With r2SCAN+rVV10, we obtain for amorphous Al95La5 oxynitride with 50% N (remark: a learned potential made the glass; this method failed its lab check; its conductivities tend to be low) an AF thermal conductivity at 300 K of 1.40 W/(m K) and a 300 K thermal diffusivity of 0.591 mm²/s.
With r2SCAN+rVV10, we obtain for amorphous Si9Te62Se29 (remark: a learned potential made the glass; this method failed its lab check; its conductivities tend to be low) a vibrational thermal conductivity at 100 K in the Allen–Feldman model of 0.122 W/(m K), a vibrational thermal conductivity at 150 K in the Allen–Feldman model of 0.126 W/(m K), a vibrational thermal conductivity at 200 K in the Allen–Feldman model of 0.128 W/(m K), a vibrational thermal conductivity at 250 K in the Allen–Feldman model of 0.129 W/(m K), a vibrational thermal conductivity at 400 K in the Allen–Feldman model of 0.130 W/(m K) and a vibrational thermal conductivity at 500 K in the Allen–Feldman model of 0.130 W/(m K).
Calculations on a-Si16.6P8.6B8O66.8 with r2SCAN+rVV10 (remark: a learned potential made the glass; the cells have voids; this method failed its lab check; its conductivities tend to be low) yield a vibrational thermal conductivity at 600 K in the Allen–Feldman model of 0.936 W/(m K).
Calculations on amorphous Ge5S48Te47 with r2SCAN+rVV10 (remark: a learned potential made the glass; this method failed its lab check; its conductivities tend to be low) yield a vibrational thermal conductivity at 600 K in the Allen–Feldman model of 0.151 W/(m K).
Calculations on an Ag interstitial in a-Hf2Si2N2O5 (averaged over sites) with hybrid DFT (HSE06) (remark: this method failed its lab check in oxides; a learned potential made the glass) yield a (0/+1) CTL above the VBM of 3.37 eV, a (0/+1) CTL below the CBM of 1.02 eV, a (−1/0) CTL above the VBM of 3.36 eV, a (−1/0) CTL below the CBM of 1.02 eV, a (−1/+1) CTL above the VBM of 3.36 eV and a (−1/+1) CTL below the CBM of 1.02 eV.
With r2SCAN+rVV10, we obtain for a-In15.4Ge7.9Sn6.8Si5.7O64.1 (remark: a learned potential made the glass) a 300 K min. thermal conductivity (Cahill-Pohl) of 0.91 W/(m K), a Cahill-Pohl minimum thermal conductivity at high temperature of 1.0 W/(m K), a longitudinal speed of sound of 4.93 km s⁻¹ and a shear wave speed of 2.57 km s⁻¹.
With r2SCAN+rVV10, we obtain for amorphous Ge30Te26S24Se20 (remark: a learned potential made the glass) a mass density (ρ) of 4.22 g/cc.
With r2SCAN+rVV10, we obtain for amorphous germanium-tellurium-selenium (18 at.% Ge, 12 at.% Te and 70 at.% Se) (remark: a learned potential made the glass) a mass density (ρ) of 4.423 g/cc, an E-modulus of 15.099 GPa, an average number of nearest neighbors per atom of 2.373, a mean bond length of 2.417 Å and a ΔE_form of -0.078 eV per atom.
With r2SCAN+rVV10, we obtain for a-Hf18.3Si11.3Sr5.6O64.8 (remark: a learned potential made the glass; this method failed its lab check; its conductivities tend to be low) a vibrational thermal conductivity at 600 K in the Allen–Feldman model of 0.675 W/(m K).
Calculations on a-Hf30.5Al1.7La1.7O66.1 with r2SCAN+rVV10 (remark: a learned potential made the glass) yield a harmonic specific heat at 100 K of 0.118 J/g·K, a harmonic specific heat at 150 K of 0.175 J/g·K, a harmonic specific heat at 200 K of 0.220 J/g·K, a harmonic specific heat at 250 K of 0.254 J/g·K, a harmonic specific heat at 300 K of 0.278 J/g·K and a harmonic specific heat at 400 K of 0.310 J/g·K.
With r2SCAN+rVV10, we obtain for a-In21.2Ga7.2Zn6Sn5.6O59.9 (remark: a learned potential made the glass) a Born effective charge averaged over Ga atoms of 2.98 e, a Born effective charge averaged over In atoms of 3.28 e, a Born effective charge averaged over O atoms of -2.11 e, a Born effective charge averaged over Sn atoms of 4.02 e and a Born effective charge averaged over Zn atoms of 2.17 e.
With r2SCAN+rVV10, we obtain for amorphous Hf81Al19 oxide (remark: a learned potential made the glass) a 300 K min. thermal conductivity (Cahill-Pohl) of 0.98 W/(m K), a Cahill-Pohl minimum thermal conductivity at high temperature of 1.1 W/(m K), a longitudinal speed of sound of 5.11 km s⁻¹ and a shear wave speed of 2.65 km s⁻¹.